First-principles data

[DFT (r2SCAN)] orthorhombic AgAuLi2S4Zr (No. 23): calculated density = 4.484 g/cm3, nearest-neighbor distance averaged over all atoms = 2.469 Å, length of lattice vector a = 5.934 Å, b-axis length = 6.067 Å, c-axis length = 11.07 Å, mean distance between the zirconium site and the 4 closest atoms = 2.421 Å